- LaMg2Bi3 in Pmc21: r²SCAN+rVV10 shortest Mg–Bi distance 2.84 Å, shortest La–Bi distance 3.31 Å
- Rb2GeTe3 in C2/m, No. 12: r²SCAN+rVV10 mean atoms-in-molecules (AIM) charge on Rb 0.80 e, mean atoms-in-molecules (AIM) charge on Ge 0.47 e, mean atoms-in-molecules (AIM) charge on Te -0.69 e
- BaLa2CuO5 in I4cm, No. 108: r²SCAN with spin–orbit coupling Cu orbital moment for magnetization along the c axis 0.051 Bohr magnetons, orbital contribution to the Cu magnetic moment with spins oriented along the a axis 0.062 Bohr magnetons
- Cs2Mg3S4 in Ibam: r²SCAN+rVV10 shifted to the HSE06 gap long-wavelength limit of the optical refractive index n_∞ 1.93, ε_∞ 3.72, n(589 nm) 1.98, optical birefringence (λ → ∞) 0.002, birefringence value (Δn) at λ = 589 nm 0.002, Abbe value 26
- LaAg2Cl5 in C2/c, No. 15: r²SCAN+rVV10 shifted to the HSE06 gap long-wavelength limit of the optical refractive index n_∞ 1.88, ε_∞ 3.52, n(589 nm) 1.92, optical birefringence (λ → ∞) 0.050, birefringence value (Δn) at λ = 589 nm 0.056, Abbe value 30
- Sr3Ga3SbSi2O14 in P321: HSE06 calculated lowest direct bandgap 5.63 eV, calculated electronic band gap E_g with SOC included 5.51 eV, calculated minimum direct band gap with spin-orbit coupling 5.63 eV
- C6H6CuIN2O in P21/c, No. 14: r²SCAN+rVV10 modulus of the oxygen nuclear quadrupole coupling e²Qq/h 8.52 MHz, O NQR frequency ν_NQR (highest line) 2.48 MHz, electric field gradient V_zz at I 26.4 ×10²¹ V/m², I quadrupolar asymmetry parameter η_Q 0.96, modulus of the iodine nuclear quadrupole coupling e²Qq/h 439 MHz, I NQR frequency ν_NQR (highest line) 117 MHz
- AgBiCr4O14 in I4: r2SCAN m_e* in the ab plane 11 m₀, c-axis electron effective mass 24 m₀